{"formula": "rhombohedral SrNiCu2", "sg": "R3m", "xc": "r2SCAN", "average DOS within approximately ±0.2 eV of the Fermi level [states/eV per atom]": 0.454, "average Fermi velocity [10⁵ m/s]": 5.500}
{"formula": "hexagonal CsBaCO3F", "sg": "P-6m2", "xc": "LDA", "remark": "doubtful: it includes the strain energy of another functional's geometry", "heat of formation [eV/atom]": -2.7}
{"formula": "tetragonal LiSr2NSe", "sg": "P4/mmm", "xc": "PET-OMAD-S (machine-learned potential)", "incompressibility [GPa]": 57}
{"formula": "orthorhombic ordered Cd0.5Hg0.5S0.5Te0.5", "sg": "Pmm2", "xc": "PET-OMAD-S (machine-learned potential)", "Hill shear modulus [GPa]": 12.71, "E_VRH [GPa]": 35.04, "νH": 0.379, "vL (polycrystal) [km/s]": 3.126, "polycrystalline shear wave velocity [km/s]": 1.382, "elastic-constant Debye temperature TD [K]": 150.3}
{"formula": "tetragonal BaCuTe2", "sg": "I-4m2", "xc": "r2SCAN", "average DOS within approximately ±0.2 eV of the Fermi level [states/eV per atom]": 0.584, "average Fermi velocity [10⁵ m/s]": 3.569, "Hill shear modulus [GPa]": 20.14, "E_VRH [GPa]": 52.54, "elastic modulus C11 [GPa]": 82.23, "elastic modulus C12 [GPa]": 25.20}
{"formula": "orthorhombic indium tantalate (InTaO4)", "sg": "Cmmm", "case": "under biaxial strain of +1.5% in the (001) plane", "xc": "PBEsol", "strain-induced change in total energy [meV atom⁻¹]": 4.876, "direction-averaged in-plane stress σip (positive for tension) [GPa]": 4.645}
{"formula": "orthorhombic Ta2NiIrPt2Zn2", "sg": "C222", "case": "under biaxial strain of -0.8% in the (001) plane", "xc": "CHGNet 0.3.0 (machine-learned potential)", "lowest q = 0 optical phonon frequency ν_opt (minus sign if imaginary) [cm^-1]": 16.70}
{"formula": "tetragonal CoNi3", "sg": "I4/mmm", "xc": "PET-OMat-S (machine-learned potential)", "remark": "without LO-TO splitting", "top zone-centre optical mode [cm^-1]": 275}
{"formula": "tetragonal ScRhPtSn", "sg": "I-4m2", "xc": "OFR2", "heat of formation [eV/atom]": -0.9}
{"formula": "monoclinic Cs2SrZn2Se3S", "sg": "Cm", "xc": "r2SCAN", "highest Gamma-point phonon wavenumber of the calculated cell [cm^-1]": 250.9, "mixing energy relative to Cs2SrZn2Se4 and Cs2SrZn2S4 in the C2/m structure [meV atom⁻¹]": 8.821}
{"formula": "tetragonal Ag2HgGeTe4", "sg": "I-42m", "case": "under biaxial strain of +1.5% in the (100) plane", "xc": "r2SCAN", "remark": "without LO-TO splitting", "top zone-centre optical mode [cm^-1]": 217}
{"formula": "monoclinic HfSnPtSe6", "sg": "Cm", "xc": "GW (G0W0@HSE06)", "calculated Eg [eV]": 1.6}
{"formula": "monoclinic La3YNi4", "sg": "Cm", "xc": "PBEsol", "average DOS within approximately ±0.4 eV of the Fermi level [states/eV per atom]": 0.809, "Hill shear modulus [GPa]": 18.98, "E_VRH [GPa]": 52.05, "highest Gamma-point phonon wavenumber of the calculated cell [cm^-1]": 155.8, "mixing energy relative to LaNi and YNi in the Cmcm structure [meV atom⁻¹]": 5.010, "νH": 0.372}
{"formula": "infinite-layer LaNiO2", "xc": "LDA (VWN)", "remark": "doubtful", "magnetization M [Bohr magnetons per atom]": 0.0}
{"formula": "tetragonal MgTaCo2", "sg": "P4/mmm", "xc": "MACE-MPA-0 (machine-learned potential)", "heat of formation [eV/atom]": -0.2}
{"formula": "cubic Li3Ga", "sg": "Fm-3m", "xc": "r2SCAN", "volume per atom [A^3/atom]": 16}
{"formula": "TiBiS2", "sg": "P-6m2", "case": "+5.4% shear strain between [11-20] and [0001]", "xc": "WC", "average DOS within approximately ±0.2 eV of the Fermi level [states/eV per atom]": 0.763, "average Fermi velocity [10⁵ m/s]": 3.907, "spin polarization near the Fermi level [%]": -2.28, "maximum site-projected spin moment [μ_B]": 0.133}
{"formula": "tetragonal BaLaZr2O6", "sg": "P4/mmm", "xc": "PBEsol", "elastic modulus C33 [GPa]": 332.1, "elastic modulus C44 [GPa]": 31.70, "νH": 0.356, "vL (polycrystal) [km/s]": 6.086, "polycrystalline shear wave velocity [km/s]": 2.880, "elastic-constant Debye temperature TD [K]": 397.4}
{"formula": "orthorhombic Ni6SnPb", "sg": "Cmmm", "xc": "HISS+SOC", "volume per atom [A^3/atom]": 13}
{"formula": "orthorhombic TaVGa2", "sg": "Amm2", "case": "under biaxial strain of -0.8% in the (001) plane", "xc": "rev-vdW-DF2", "average DOS within approximately ±0.2 eV of the Fermi level [states/eV per atom]": 0.351, "average Fermi velocity [10⁵ m/s]": 3.560}
{"formula": "monoclinic ordered Mg0.25Cd0.75Te0.5S0.25Se0.25", "sg": "Pm", "xc": "HSE06", "remark": "doubtful: it includes the strain energy of another functional's geometry", "mixing energy relative to MgCd3S3Se and MgCd3Te3Se in the Pm structure [meV atom⁻¹]": 4.336}
{"formula": "SbN", "sg": "C2/m", "xc": "r2SCAN+D3(BJ)", "volume per atom [A^3/atom]": 31}
{"formula": "orthorhombic CeIrGa3", "sg": "Fmm2", "xc": "HISS", "average DOS within approximately ±0.4 eV of the Fermi level [states/eV per atom]": 0.617}
{"formula": "rhombohedral Pb3Sn2SeTe4", "sg": "R-3m", "case": "under biaxial strain of +1.6% in the (11-20) plane", "xc": "r2SCAN", "remark": "without LO-TO splitting", "top zone-centre optical mode [cm^-1]": 133}
{"formula": "rock-salt indium monotelluride", "case": "-1% [111] uniaxial strain", "xc": "HSE06", "lowest q = 0 optical phonon frequency ν_opt (minus sign if imaginary) [cm^-1]": 79.14}
{"formula": "tetragonal MnFeAl2", "sg": "P4/mmm", "xc": "MACE-MPA-0 (machine-learned potential)", "volume per atom [A^3/atom]": 12}
{"formula": "tetragonal ScTiCu4Al2", "sg": "P4/mmm", "xc": "SOGGA11", "average DOS within approximately ±0.2 eV of the Fermi level [states/eV per atom]": 0.326}
{"formula": "tetragonal CsCaP", "sg": "P4/nmm", "case": "under biaxial strain of -1% in the (001) plane", "xc": "BEEF-vdW", "volume per atom [A^3/atom]": 35}
{"formula": "hexagonal Ni3In", "sg": "P63/mmc", "case": "+4.5% (11-20) biaxial strain, out-of-plane dimension fixed", "xc": "r2SCAN", "mean nearest-neighbor separation [Å]": 2.533, "shortest Ni–neighbor distance in the first coordination shell [Å]": 2.493, "maximum first-shell bond length around nickel [Å]": 2.975}
{"formula": "monoclinic Ba3Sr3SSe3Te2", "sg": "Cm", "xc": "AM05", "calculated Eg [eV]": 1.7}
{"formula": "A15 Mo3Al", "measured": "a = 4.95 Å (A15), density = 8.2 g/cm³", "xc": "r2SCAN", "unit-cell parameter a [Å]": 4.945, "ρ [g/cc]": 8.645, "mean nearest-neighbor separation [Å]": 2.546}
{"formula": "trigonal MgLaZn2Ge2", "sg": "P-3m1", "xc": "TM", "average DOS within approximately ±0.2 eV of the Fermi level [states/eV per atom]": 0.323}